Calculated properties

amorphous Ga0.4Sn0.36Zn0.24O1.56 / r2SCAN+rVV10 (remark: a learned potential made the glass) / Cahill-Pohl minimum thermal conductivity at 300 K 0.99 W m-1 K-1 / Cahill-Pohl minimum thermal conductivity at high temperature 1.1 W m-1 K-1 / longitudinal sound speed cL 5.27 km/s / shear-wave velocity VS 2.73 km/s
amorphous Si85Ba15 oxynitride with 52% N / r2SCAN+rVV10 (remark: a learned potential made the glass) / Cahill-Pohl minimum thermal conductivity at 300 K 1.1 W m-1 K-1 / Cahill-Pohl minimum thermal conductivity at high temperature 1.3 W m-1 K-1 / longitudinal sound speed cL 6.52 km/s / shear-wave velocity VS 3.70 km/s
amorphous Ge0.85Al0.1La0.05O1.93 / r2SCAN+rVV10 (remark: a learned potential made the glass) / Cahill-Pohl minimum thermal conductivity at 300 K 0.75 W m-1 K-1 / Cahill-Pohl minimum thermal conductivity at high temperature 0.80 W m-1 K-1 / longitudinal sound speed cL 3.99 km/s / shear-wave velocity VS 2.33 km/s
amorphous P15Ge5Te47S33 / r2SCAN+rVV10 (remark: a learned potential made the glass; the alloy has partly unmixed; its conductivities tend to be high) / Cahill-Pohl minimum thermal conductivity at 300 K 0.28 W m-1 K-1 / Cahill-Pohl minimum thermal conductivity at high temperature 0.28 W m-1 K-1 / longitudinal sound speed cL 2.40 km/s / shear-wave velocity VS 1.31 km/s
amorphous Zr0.9Al0.1O1.95 / r2SCAN+rVV10 (remark: a learned potential made the glass) / Cahill-Pohl minimum thermal conductivity at 300 K 1.1 W m-1 K-1 / Cahill-Pohl minimum thermal conductivity at high temperature 1.2 W m-1 K-1 / longitudinal sound speed cL 5.96 km/s / shear-wave velocity VS 3.01 km/s
amorphous Al69Si26B5 oxide / r2SCAN+rVV10 (remark: a learned potential made the glass) / Cahill-Pohl minimum thermal conductivity at 300 K 1.3 W m-1 K-1 / Cahill-Pohl minimum thermal conductivity at high temperature 1.7 W m-1 K-1 / longitudinal sound speed cL 7.27 km/s / shear-wave velocity VS 4.11 km/s
amorphous Hf0.62Zr0.33La0.05O1.98 / r2SCAN+rVV10 (remark: a learned potential made the glass) / Cahill-Pohl minimum thermal conductivity at 300 K 0.94 W m-1 K-1 / Cahill-Pohl minimum thermal conductivity at high temperature 1.0 W m-1 K-1 / longitudinal sound speed cL 4.99 km/s / shear-wave velocity VS 2.57 km/s
amorphous Ge40Te37Se23 / r2SCAN+rVV10 (remark: a learned potential made the glass; its conductivities tend to be high) / Cahill-Pohl minimum thermal conductivity at 300 K 0.29 W m-1 K-1 / Cahill-Pohl minimum thermal conductivity at high temperature 0.29 W m-1 K-1 / longitudinal sound speed cL 2.46 km/s / shear-wave velocity VS 1.35 km/s
amorphous Ge47Si13Sb9Te31 / r2SCAN+rVV10 (remark: a learned potential made the glass; its conductivities tend to be high) / Cahill-Pohl minimum thermal conductivity at 300 K 0.39 W m-1 K-1 / Cahill-Pohl minimum thermal conductivity at high temperature 0.40 W m-1 K-1 / longitudinal sound speed cL 3.15 km/s / shear-wave velocity VS 1.80 km/s
amorphous Hf0.54Si0.36Al0.1O1.95 / r2SCAN+rVV10 (remark: a learned potential made the glass) / Cahill-Pohl minimum thermal conductivity at 300 K 0.94 W m-1 K-1 / Cahill-Pohl minimum thermal conductivity at high temperature 1.0 W m-1 K-1 / longitudinal sound speed cL 4.84 km/s / shear-wave velocity VS 2.68 km/s
amorphous Sn47Ga22In22W9 oxide / r2SCAN+rVV10 (remark: a learned potential made the glass) / Cahill-Pohl minimum thermal conductivity at 300 K 0.93 W m-1 K-1 / Cahill-Pohl minimum thermal conductivity at high temperature 1.0 W m-1 K-1 / longitudinal sound speed cL 5.03 km/s / shear-wave velocity VS 2.60 km/s
amorphous C67B28Si5 at 2.778 g/cm³ / r2SCAN+rVV10 (remark: a learned potential made the glass) / Cahill-Pohl minimum thermal conductivity at 300 K 1.9 W m-1 K-1 / Cahill-Pohl minimum thermal conductivity at high temperature 4.1 W m-1 K-1 / longitudinal sound speed cL 13.1 km/s / shear-wave velocity VS 7.68 km/s